First-principles data

When the (010) face of calcium lanthanum copper telluride (CaLaCuTe₃) [P2₁/m] (4.3 Å thick layer) is calculated with DFT (LDA) (remark: doubtful: it includes the strain energy of another functional's geometry), the surface energy is 0.52 J/m².
When the (11-20) surface of CoPt2Ni [R-3m] (4.0 Å film) is calculated with vdW-DF-cx (remark: doubtful: it includes the strain energy of another functional's geometry), the surface energy is 2.76 J/m².
We ran vdW-DF3-opt2 on Ta substituting for Zr in Zr2TiIr2In3 [Amm2] (1 in 6) and found that its density of states within about 0.4 eV of the Fermi level is 0.509 states/eV per atom.
When ordered Mg₀.₁₂₅Zn₀.₈₇₅O [I-4m2] is calculated with hybrid DFT (HSE06), the calculated widest gap near the Fermi level is 2.651 eV and the calculated gap between filled and empty levels is 2.651 eV.
When the (001) surface of Mg5Rh6Cu [Immm] (19.4 Å film) is calculated with WC, the density of states within about 0.2 eV of the Fermi level is 1.005 states/eV per atom.
When a neutral vacant Se site in a sheet of SnZnSeTe (36-atom supercell) is calculated with SOGGA (remark: doubtful), the work function is 4.55 eV.
We ran hybrid DFT (HSE06) on ZrPd2Sn [Fm-3m] and found that its density of states within about 0.4 eV of the Fermi level is 0.318 states/eV per atom.
We ran DFT (r2SCAN) on a substitutional Al impurity at the Co site (next to 8 Co, 2 Mo and 2 Ti) in Ti-Mo-Co compound TiMoCo₆ [P4/mmm] (1-in-24 replacement) (remark: doubtful: the reference from which the result counts may be unsound) and found that its substitution energy is -0.71 eV.